{"compound": "NiTi₃N", "space_group": "Cmcm, no. 63", "method": "DFT (PBEsol)", "Debye characteristic temperature from elastic data [K]": 596.7}
{"compound": "K₂RbCsCl₄", "space_group": "P2/m, no. 10", "method": "DFT (PBEsol)", "Debye characteristic temperature from elastic data [K]": 182.0}
{"compound": "ordered In₀.₈Al₀.₂As", "space_group": "Imm2, no. 44", "method": "SevenNet-l3i5 (machine-learned potential)", "Debye characteristic temperature from elastic data [K]": 236.1}
{"compound": "PtSrSeO₆", "space_group": "P312, no. 149", "method": "BEEF-vdW", "Debye characteristic temperature from elastic data [K]": 388.4}
{"compound": "Be₂CdS₂Se", "space_group": "Imm2, no. 44", "method": "DFT (PBEsol)", "Debye characteristic temperature from elastic data [K]": 387.3}
{"compound": "Ga4SnO8", "space_group": "C2/m", "method": "DFT (PBEsol)", "Debye characteristic temperature from elastic data [K]": 500.6}
{"compound": "GaKO₂", "space_group": "I4̄2d, no. 122", "method": "DFT (PBEsol)", "Debye characteristic temperature from elastic data [K]": 366.7}
{"compound": "LiRbTeCl₆", "space_group": "P312, no. 149", "method": "PBEsol+D3", "remark": "doubtful: it relaxed to a cell whose proportions differ from the given one's by over 8%", "Debye characteristic temperature from elastic data [K]": 149.1}
{"compound": "SnPb₂MgS₄", "space_group": "P2/m, no. 10", "method": "DFT (PBEsol)", "Debye characteristic temperature from elastic data [K]": 264.9}
{"compound": "InWV₂", "space_group": "P4/mmm, no. 123", "method": "r2SCAN meta-GGA", "Debye characteristic temperature from elastic data [K]": 371.2}
{"compound": "In₂Sc₂YN₅", "space_group": "Imm2, no. 44", "method": "DFT (PBEsol)", "Debye characteristic temperature from elastic data [K]": 597.2}
{"compound": "HfNbV2C4", "space_group": "Cmmm", "method": "DFT (PBEsol)", "Debye characteristic temperature from elastic data [K]": 745.2}